First-principles data

FeOCl$_2$ [#71] by r2SCAN+U+rVV10 → largest atomic moment 2.96 μB, magnetisation 0.00 T, size of the spin polarisation at Fermi level 0.00 %, lead of parallel spins over the best other order -31 meV per magnetic atom
ordered ThTe$_{0.5}$S$_{0.5}$ [#194], compare: mixture by RPBE → volume in RPBE 28.04 Å³ per atom, formation energy in RPBE -1.375 eV per atom
Ti$_3$B$_4$C [#194] by DFT (r2SCAN) → density 4.62 g/cm³, energy above competing phases 9 meV/atom, cohesive energy 6.88 eV/atom, states at Fermi level 0.12 per eV per atom
IrPt$_2$O$_6$ [#60] by DFT (r2SCAN) → magnetic moment 0.00 μB per atom
GeV$_2$O$_6$ [#136] by r2SCAN+U → largest atomic moment 0.81 μB, magnetisation 0.00 T, lead of parallel spins over the best other order -9 meV per magnetic atom
FeGa2Sn [P4/mmm] by DFT (r2SCAN) → density 7.15 g/cm³, energy above competing phases 135 meV/atom, cohesive energy 3.35 eV/atom, states at Fermi level 0.44 per eV per atom
Co$_3$B$_2$ [#31] by DFT (r2SCAN) → formation energy -0.21 eV per atom
Ti5Sn [P-3m1] by DFT (LDA) → formation energy -0.12 eV per atom
Cu$_4$SrAs$_2$ [#166], (0001)-oriented surface by DFT (r2SCAN) → work function 2.38 eV
Ni$_3$VP$_3$ [#11] by r2SCAN+rVV10 → volume 12.4 Å³ per atom
CuBiBaF$_7$ [#14] by DFT (r2SCAN) → volume 14.2 Å³ per atom
TcLi$_2$Cl$_6$ [#162] by hybrid DFT (HSE06) → computed least direct gap 2.81 eV
Al$_2$CoV [#123], (110)-oriented surface by DFT (r2SCAN) → surface energy 2.21 J/m²
Bi$_2$SnPd$_2$ [#11] by r2SCAN+rVV10 → volume 22.7 Å³ per atom
InB [P-1] by DFT (r2SCAN) → volume 18.1 Å³ per atom
FeCaN$_2$ [#122] by DFT (r2SCAN) → formation energy -0.55 eV per atom